First-principles data

We ran DD-PBE0 on N on O's site in amorphous In-Zn oxide (In:Zn = 2:1) (at an O site originally bonded to In at 2.07 Å, In at 2.15 Å, In at 2.23 Å, In at 2.52 Å, Fermi level at the conduction band minimum, against ½N2 and ½O2) (remark: a learned potential made the glass; not checked against measurements, and a related check on crystals missed; one site in one model) and found that its defect formation energy, q = +1 is 4.85 eV and its defect formation energy, q = -1 is 3.94 eV. We ran HISS on nitrogen substituting for oxygen in amorphous InGaZnO4 (E_F = E_CBM, chemical potentials from ½N2 and ½O2, O site with bonds of 1.86 Å to Ga, 2.17 Å to In, and 2.18 and 2.19 Å to Zn before substitution) (remark: a learned potential made the glass; not checked against measurements, and a related check on crystals missed; one site in one model) and found that its defect formation energy, q = +1 is 5.42 eV and its defect formation energy, q = -1 is 3.56 eV. We ran r2SCAN+rVV10//rev-vdW-DF2 on Mo((CH3)3CN) adsorbed on Mo(110) (remark: the same calculation in rev-vdW-DF2 missed its lab check; a bond is so stretched that an adsorbate may be little more than its pieces; a ligand is bound by another atom than usual) and found that its formation energy taking Mo(s), CH4(g), NH3(g) and H2(g) as the reference states is 2.15 eV. We ran rev-vdW-DF2 on SiN on Si-terminated C54-TiSi2(111) (remark: this method missed its lab check) and found that its formation energy referenced to gas-phase NH3, SiH4 and H2 is -0.38 eV. We ran optB88-vdW//rev-vdW-DF2 on CH3CH2CH2CH adsorbed on the Ir (111) facet (remark: the same calculation in rev-vdW-DF2 missed its lab check) and found that its formation energy relative to CH4(g) and H2(g) is 2.15 eV. When the C(C)CCHCHCHCH ring adsorbed on Ru(10-15) is calculated with optB88-vdW//rev-vdW-DF2 (remark: the same calculation in rev-vdW-DF2 missed its lab check), the formation energy relative to CH4(g) and H2(g) is 5.83 eV. We ran r2SCAN+rVV10//rev-vdW-DF2 on CHCHCO adsorbed on Rh(111) (remark: the same calculation in rev-vdW-DF2 missed its lab check; the slab's lower magnetic state isn't used) and found that its formation energy referenced to gas-phase CH4, H2O and H2 is 3.45 eV. When an O vacancy near the interface of Al2O3 on Si(001) (3.8 Å into the amorphous Al2O3 from interface 2, the lower (001) face of Si against Al2O3, at a site bonded to 3 Al, Fermi level at the VBM of Si, against O2 molecules) is calculated with HISS (remark: one site in one model; includes a wider rearrangement of the stack; not converged with the cell's size; an unsure charge correction; a lower structure may be missing; not checked against measurements), the formation energy (q = +2) is 5.15 eV. We ran HSE06 on interstitial oxygen in amorphous indium gallium oxide (In:Ga = 1:1) (site that forms a peroxide in charge state 0, with one O bonded to Ga at 2.00 Å and In at 2.16 Å and the other to In at 2.22, 2.34 and 2.53 Å, E_F at the CBM, relative to ½O2) (remark: a learned potential made the glass; not checked against measurements, and a related check on crystals missed; one site in one model) and found that its defect formation energy, q = 0 is 1.08 eV and its defect formation energy, q = -2 is -0.74 eV. We ran DD-PBE0 on interstitial O in amorphous In-Zn oxide (In:Zn = 1:1) (at a site where it rests at charge 0 as a peroxide ion, with O bonded to In at 2.19 Å, In at 2.23 Å, In at 2.30 Å, and O bonded to Zn at 1.99 Å, In at 2.27 Å, Fermi level at the conduction band minimum, against ½O2) (remark: a learned potential made the glass; not checked against measurements, and a related check on crystals missed; one site in one model) and found that its defect formation energy, q = 0 is 1.03 eV. We ran HISS on N on O's site in amorphous In-Ga-Zn oxide (In:Ga:Zn = 2:1:1) (at an O site originally bonded to Ga at 1.84 Å, Zn at 1.86 Å, In at 2.14 Å, Fermi level at the conduction band minimum, against ½N2 and ½O2) (remark: a learned potential made the glass; not checked against measurements, and a related check on crystals missed; a single hole may be bound too weakly; one site in one model) and found that its defect formation energy, q = 0 is 4.67 eV. We ran HSE06 (relaxed in HSE06) on an interstitial N2 molecule in 1:1:2 amorphous In-Ga-Zn oxide (ratio In:Ga:Zn) (void-adjacent site where it sits as molecular N2 in charge state 0, neither N bonded to a metal, E_F at the CBM, relative to N2 gas) (remark: a learned potential made the glass; not checked against measurements; without dispersion; one site in one model) and found that its defect formation energy, q = 0 is 0.60 eV. We ran r2SCAN+rVV10//rev-vdW-DF2 on SiH3SiHSiH3 adsorbate on Ni-terminated δ-Ni2Si(100) (lattice axes b < a < c) (remark: the same calculation in rev-vdW-DF2 missed its lab check; a bond is so stretched that an adsorbate may be little more than its pieces; some starts fell apart, so it may be short-lived) and found that its formation energy relative to SiH4(g) and H2(g) is -4.40 eV. When F_O in amorphous In-Ga-Zn-O (In:Ga:Zn = 3:2:1) (at an O site originally bonded to Ga at 1.88 Å, Zn at 2.15 Å, In at 2.17 Å, Ga at 2.25 Å, Fermi level at the conduction band minimum, against ½F2 and ½O2) is calculated with r2SCAN (remark: a learned potential made the glass; not checked against measurements; one site in one model), the defect formation energy, q = +1 is -1.09 eV and the defect formation energy, q = -1 is 0.02 eV. We ran r2SCAN on interstitial Cl in amorphous In-Ga-Zn oxide (In:Ga:Zn = 1:3:6) (at a site where it rests at charge -1 as a chloride ion, with Cl bonded to Zn at 2.53 Å, Ga at 2.58 Å, Zn at 2.71 Å, Zn at 2.77 Å, In at 2.84 Å, Fermi level at the conduction band minimum, against ½Cl2) (remark: a learned potential made the glass; not checked against measurements; one site in one model) and found that its defect formation energy, q = -1 is -0.90 eV. When CHCHCHCHCHCH adsorbed on Ni(111) is calculated with RPBE//rev-vdW-DF2 (remark: the same calculation in rev-vdW-DF2 missed its lab check), the formation energy relative to CH4(g) and H2(g) is 7.98 eV. We ran r2SCAN on a neutral Ta vacancy in Ta2C (P-3m1) (remark: not checked against measurements) and found that its formation energy with μ_Ta = E_bulk(Ta) is 5.46 eV. When the SiH2I adsorbate on the Co/Si-terminated CoSi2(110) facet is calculated with r2SCAN+rVV10//rev-vdW-DF2 (remark: the same calculation in rev-vdW-DF2 missed its lab check), the formation energy referenced to gas-phase SiH4, HI and H2 is -2.13 eV. We ran HISS on a V_O filled by one H in amorphous Ga-Zn-O, Ga:Zn = 2:1 (average over sites, Fermi energy at the conduction band bottom, with respect to ½O2 and ½H2) (remark: a learned potential made the glass; not checked against measurements) and found that its defect formation energy, q = +1 is 4.54 eV. We ran r2SCAN on N_O in amorphous In-Ga-Zn-O (In:Ga:Zn = 5:1:3) (O site, d(O–Zn) = 1.91, 1.99 Å and d(O–In) = 2.25 Å in the pristine structure, E_F = E_CBM, chemical potentials from ½N2 and ½O2) (remark: a learned potential made the glass; not checked against measurements, and a related check on crystals missed; one site in one model) and found that its defect formation energy, q = +1 is 4.76 eV and its defect formation energy, q = -1 is 4.19 eV. We ran r2SCAN on a Si vacancy near the interface of SiO2 on the polar faces of 4H-SiC (0.7 Å into the 4H-SiC from interface 1, the Si face, (0001), of 4H-SiC against SiO2, at a site bonded to 3 C + 1 O, Fermi level at the VBM of 4H-SiC, against Si) (remark: one site in one model; not converged with the cell's size; not checked against measurements) and found that its formation energy (q = -2) is 10.44 eV, its formation energy (q = -3) is 12.89 eV and its formation energy (q = -4) is 15.94 eV. We ran optB88-vdW//rev-vdW-DF2 on the adsorbed Ta(NH3) species on the N-terminated (10-11) facet of ε-phase TaN (remark: the same calculation in rev-vdW-DF2 missed its lab check) and found that its formation energy from bulk Ta and gaseous NH3 is -0.12 eV. We ran DD-PBE0 on Cl_O in amorphous In-Zn oxide (In:Zn = 1:2) (at an O site originally bonded to Zn at 2.02 Å, In at 2.09 Å, In at 2.13 Å, Zn at 2.22 Å, Fermi level at the conduction band minimum, against ½Cl2 and ½O2) (remark: a learned potential made the glass; not checked against measurements; one site in one model; may include the glass's own relaxation; the ion has left its site, so it's more like an interstitial near a neutral vacancy) and found that its defect formation energy, q = -1 is 1.69 eV. We ran rev-vdW-DF2 on CH3CH(CH3)NH adsorbed on Si-terminated NiSi2(111) (remark: this method missed its lab check) and found that its formation energy referenced to gas-phase CH4, NH3 and H2 is 1.00 eV.